Q: What does DFT-r2SCAN give for L12 TiRh$_{3}$?
A: The phonon-limited resistivity at 300 K along the most conductive direction (r2SCAN) is 12.04 μΩ·cm, the resistivity anisotropy ρ$_{max}$/ρ$_{min}$ (r2SCAN) is 1.00, the phonon contribution to the resistivity at 77 K (Ziman formula, r2SCAN meta-GGA) is 1.55 μΩ·cm, the temperature coefficient of resistivity (TCR) due to electron-phonon scattering at 300 K, calculated with r2SCAN is 0.371 % per K, the Drude momentum relaxation time at T = 300 K calculated with r²SCAN is 10.6 fs and the plasma energy ħω_p (r2SCAN) is 6.20 eV.

Q: What does DFT-r2SCAN give for NbGeSb (P4/nmm)?
A: The phonon-limited resistivity at 300 K along the most conductive direction (r2SCAN) is 32.74 μΩ·cm, the resistivity anisotropy ρ$_{max}$/ρ$_{min}$ (r2SCAN) is 1.63, the phonon contribution to the resistivity at 77 K (Ziman formula, r2SCAN meta-GGA) is 5.00 μΩ·cm, the temperature coefficient of resistivity (TCR) due to electron-phonon scattering at 300 K, calculated with r2SCAN is 0.372 % per K, the Drude momentum relaxation time at T = 300 K calculated with r²SCAN is 27.5 fs and the plasma energy ħω_p (r2SCAN) is 2.18 eV.

Task: estimate the DFT-r2SCAN result for CoIn$_{3}$ (P4$_{2}$/mnm).
Answer: phonon-limited resistivity at 300 K along the most conductive direction (r2SCAN) 37.92 μΩ·cm, resistivity anisotropy ρ$_{max}$/ρ$_{min}$ (r2SCAN) 1.22, phonon contribution to the resistivity at 77 K (Ziman formula, r2SCAN meta-GGA) 8.37 μΩ·cm, temperature coefficient of resistivity (TCR) due to electron-phonon scattering at 300 K, calculated with r2SCAN 0.349 % per K, Drude momentum relaxation time at T = 300 K calculated with r²SCAN 22.3 fs and plasma energy ħω_p (r2SCAN) 2.26 eV

Q: What does DFT-r2SCAN give for Sc3GaN (Pm-3m)?
A: The phonon-limited resistivity at 300 K along the most conductive direction (r2SCAN) is 22.03 μΩ·cm, the resistivity anisotropy ρ$_{max}$/ρ$_{min}$ (r2SCAN) is 1.00, the phonon contribution to the resistivity at 77 K (Ziman formula, r2SCAN meta-GGA) is 1.85 μΩ·cm, the temperature coefficient of resistivity (TCR) due to electron-phonon scattering at 300 K, calculated with r2SCAN is 0.418 % per K, the Drude momentum relaxation time at T = 300 K calculated with r²SCAN is 23.0 fs and the plasma energy ħω_p (r2SCAN) is 3.11 eV.

Task: estimate the DFT-r2SCAN result for InPb$_{3}$Bi (P2$_{1}$/m).
Answer: phonon-limited resistivity at 300 K along the most conductive direction (r2SCAN) 72.67 μΩ·cm, resistivity anisotropy ρ$_{max}$/ρ$_{min}$ (r2SCAN) 1.22, phonon contribution to the resistivity at 77 K (Ziman formula, r2SCAN meta-GGA) 19.77 μΩ·cm, temperature coefficient of resistivity (TCR) due to electron-phonon scattering at 300 K, calculated with r2SCAN 0.335 % per K, Drude momentum relaxation time at T = 300 K calculated with r²SCAN 2.0 fs and plasma energy ħω_p (r2SCAN) 5.54 eV

Q: What does DFT-r2SCAN give for rock-salt ScP?
A: The phonon-limited resistivity at 300 K along the most conductive direction (r2SCAN) is 15.92 μΩ·cm, the resistivity anisotropy ρ$_{max}$/ρ$_{min}$ (r2SCAN) is 1.00, the phonon contribution to the resistivity at 77 K (Ziman formula, r2SCAN meta-GGA) is 0.88 μΩ·cm, the temperature coefficient of resistivity (TCR) due to electron-phonon scattering at 300 K, calculated with r2SCAN is 0.434 % per K, the Drude momentum relaxation time at T = 300 K calculated with r²SCAN is 42.2 fs and the plasma energy ħω_p (r2SCAN) is 2.70 eV.

Q: What does DFT-r2SCAN give for SrAu2Ge2 (I4/mmm)?
A: The phonon-limited resistivity at 300 K along the most conductive direction (r2SCAN) is 15.20 μΩ·cm, the resistivity anisotropy ρ$_{max}$/ρ$_{min}$ (r2SCAN) is 1.99, the phonon contribution to the resistivity at 77 K (Ziman formula, r2SCAN meta-GGA) is 4.97 μΩ·cm, the temperature coefficient of resistivity (TCR) due to electron-phonon scattering at 300 K, calculated with r2SCAN is 0.343 % per K, the Drude momentum relaxation time at T = 300 K calculated with r²SCAN is 6.4 fs and the plasma energy ħω_p (r2SCAN) is 5.78 eV.